DFT results

With r2SCAN+rVV10, we obtain for a film of TiN (001) on C40-structured NbSi₂ (0001) a contact angle of 54 degrees.
With r2SCAN+rVV10 with HSE06 band edges, we obtain for the 2D heterostructure CdPSe₃/BiTeBr (remark: this method failed a lab check: barrier for holes) a hole barrier from the lower sheet into the upper of -0.684 eV.
With r2SCAN+rVV10, we obtain for Co₂AuTa₄Se₁₂ [C2/m, No. 12] a quadrupole coupling size (Au) of 199 MHz and a highest NQR line (Au) of 99.5 MHz.
With DFT (r2SCAN), we obtain for SrAu2Zn2In [P-3m1] a quadrupole coupling size (Au) of 208 MHz and a highest NQR line (Au) of 104 MHz.
Calculations on MnNiP₂ [Pmc2₁, No. 26] with r2SCAN + spin-orbit coupling yield a magnetic anisotropy constant of 0.16 MJ/m³ and a magnetic anisotropy energy of 0.048 meV per magnetic atom.
With r2SCAN + spin-orbit coupling, we obtain for TiCo₄Si₂ [P4₂/mnm, No. 136] an orbital moments (spins along c, Ti) of 0.023 μB and an orbital moments (spins along a, Ti) of 0.007 μB.
Calculations on negative charge carriers (e⁻) in La₂ZnO₄ [C2/m, No. 12] with r2SCAN + spin-orbit coupling yield a Seebeck coefficient at 600 K (doping 1e+21 per cm³) of -27 μV/K.
With r2SCAN+rVV10 and r2SCAN, we obtain for Ga₄SnSb₂Se [I4̄2m, No. 121] a hole polaron mass of 0.19 m_e.
Calculations on V₄PdPt₅ [P4/mmm, No. 123] with r2SCAN + spin-orbit coupling yield a magnetic anisotropy constant of -1.53 MJ/m³ and a magnetic anisotropy energy of -0.34 meV per magnetic atom.
With DFT (r2SCAN), we obtain for C-type Dy₂O₃ (for T = 600 K) a frequency below which heat is carried (50%) of 47 cm-1 and a frequency below which heat is carried (90%) of 115 cm-1.
Calculations on Br on the N site (BrN) in Li₆NBr₃ [Ibca, No. 73] (Wyckoff site 8a, x = 0, y = 0, z = 0) with r2SCAN with HSE06 band edges (remark: further charges may be stable) yield a transition level below conduction band (+1/0) of 0.18 eV.
Calculations on amorphous Ti0.9Si0.1O2 on 4H-SiC with r2SCAN with hybrid band edges (remark: a learned potential made the glass; this method failed a lab check: barrier for electrons) yield an electron barrier of -0.137 eV.
With r2SCAN shifted to the HSE06 gap, we obtain for RaMoN₃ [C2/m, No. 12] a direct absorption at 589 nm of 22 per μm.
Calculations on BaSrFe₄O₈ [Cmc2₁, No. 36] with DFT (r2SCAN) yield a magnon bandwidth of 169 meV, a fastest magnon speed of 48 km/s and a slowest magnon speed of 35 km/s.
Calculations on Pd5SbSe2 [I4/mmm] with r2SCAN+rVV10 yield a bulk over shear modulus of 2.41.
Calculations on gold-197 Mössbauer spectra of V₃AuC₂ [P6₃/mmc, No. 194] with DFT (r2SCAN) yield a quadrupole splitting (Au) of -1.74 mm/s, a field gradient Vzz (Au) of -16.4 ×10²¹ V/m² and a field gradient's asymmetry (Au) of 0.00.
With r2SCAN with HSE06 band edges, we obtain for F on the O site (FO) in La₂OSeF₂ [R3̄m, No. 166] (under the most favorable growth conditions for the defect) a formation energy with Fermi level in mid gap of -0.79 eV.
With DFT (r2SCAN), we obtain for gold-197 Mössbauer spectra of Y₂AuGa₈ [P4/mmm, No. 123] a quadrupole splitting (Au) of 0.38 mm/s, a field gradient Vzz (Au) of 3.62 ×10²¹ V/m² and a field gradient's asymmetry (Au) of 0.00.
With MS2, we obtain for MgCu₂ Laves phase an elastic constant C33 of 148 GPa, an elastic constant C44 of 51.6 GPa and an elastic constant C66 of 51.6 GPa. In the lab, it shows a C44 of 42.3 GPa.
Calculations on Mg₂SnSiN₄ [I4̄2m, No. 121] with DFT (r2SCAN) (remark: signs depend on the cell's orientation) yield a second-harmonic coefficient (d14) of 0.46 pm/V.
Calculations on Y₃ZrS₆ [R3̄, No. 148] with DFT (r2SCAN) yield a Curie temperature of 34 K and a Curie Weiss temperature of 41 K.
Calculations on a C-for-O substitution (CO) in alpha-PbO with r2SCAN+rVV10 with HSE06 band edges (remark: further charges may be stable) yield a zero phonon line (electron capture at charge +3) of 1.11 eV, a relaxation energy (electron capture at charge +3) of 0.38 eV, a mean phonon energy (electron capture at charge +3) of 67 meV, a classical barrier to nonradiative capture (electron capture at charge +3) of 0.35 eV, an emission peak if radiative (electron capture at charge +3) of 0.73 eV and an emission width at 300 K (electron capture at charge +3) of 0.41 eV.
With r2SCAN + spin-orbit coupling, we obtain for MnCoAl2 [P4/mmm] a magnetic anisotropy constant of 0.85 MJ/m³, a magnetic anisotropy energy of 0.13 meV per magnetic atom, a magnetic anisotropy field of 4.5 T, a magnetic hardness parameter of 2.17 and a bound on the energy product of 45 kJ/m³.
With DFT (r2SCAN), we obtain for PbYCuS₃ [Pnma, No. 62] a rms displacement along one axis at 298 K (Pb) of 0.170 Å, a rms displacement along one axis at 298 K (Y) of 0.088 Å, a rms displacement along one axis at 298 K (Cu) of 0.118 Å and a rms displacement along one axis at 298 K (S) of 0.094 Å.
With r2SCAN with HSE06 band edges, we obtain for a Ti interstitial (Tiᵢ) in TiAs₂O₇ [C2/c, No. 15] (under the most favorable growth conditions for the defect) (remark: further charges may be stable) a formation energy with Fermi level at valence band top (charge +2) of -2.09 eV.
Calculations on gold-197 Mössbauer spectra of Au₂SbTe₂ [P3̄m1, No. 164] with r2SCAN+rVV10 yield a quadrupole splitting (Au) of 0.64 mm/s, a field gradient Vzz (Au) of 6.06 ×10²¹ V/m² and a field gradient's asymmetry (Au) of 0.00.
With hybrid DFT (HSE06), we obtain for AgPdTeO6 [P-31c] a theoretical band gap of 0.3 eV.
With r2SCAN + spin-orbit coupling, we obtain for Pd₂Pt [I4/mmm, No. 139] an orbital moments (spins along c, Pd) of 0.034 μB, an orbital moments (spins along c, Pt) of 0.086 μB, an orbital moments (spins along a, Pd) of 0.014 μB and an orbital moments (spins along a, Pt) of 0.151 μB.
With DFT (r2SCAN), we obtain for the Hf–Cl complex (HfAl–ClO) in alpha-Al₂O₃ [R3̄c, No. 167] (remark: the host may rearrange around Cl_O–Hf_Al(-2); Cl_O–Hf_Al(-1) is lower with its parts further apart) a metastable transition level above valence band (-1/-2) of 6.31 eV.
Calculations on Nb2VAuN [P4/mmm] with DFT (r2SCAN) yield a field gradient Vzz (Au) of -9.05 ×10²¹ V/m², a field gradient's asymmetry (Au) of 0.00, a quadrupole coupling size (Au) of 120 MHz and a highest NQR line (Au) of 59.8 MHz.
Calculations on HfMnGe [P6̄2m, No. 189] with r2SCAN + spin-orbit coupling yield an orbital moments (spins along c, Hf) of -0.042 μB, an orbital moments (spins along c, Mn) of 0.022 μB, an orbital moments (spins along a, Hf) of -0.040 μB and an orbital moments (spins along a, Mn) of 0.021 μB.
Calculations on La₆RuAu₅ [Immm, No. 71] with DFT (r2SCAN) yield a quadrupole coupling size (Ru) of 4.41 MHz and a highest NQR line (Ru) of 1.28 MHz.